Formula & Case & Functional & Remark & net Ir GPC at 300 °C [atoms/nm²] & net Ir GPC at 400 °C [atoms/nm²] \\
\hline
Ir thermal ALD on Ir(111) with Ir(Me-amd)(CO)$_2$ precursor and HCHO co-reactant & doses: 10 Pa for 2 s then 100 Pa for 10 s, with 5 s purges, Me-amd: N,N'-dimethylacetamidinate & a mean-field microkinetic model on RPBE//rev-vdW-DF2 (worse than guessing on published processes) & this model missed its lab check; the model has no sink for the precursor's carbon, so any that stays limits growth; no growth of Ir, with solid C favoured; that may be false, as this functional puts deposition too far uphill; not yet steady & 0.13 & 0.13 \\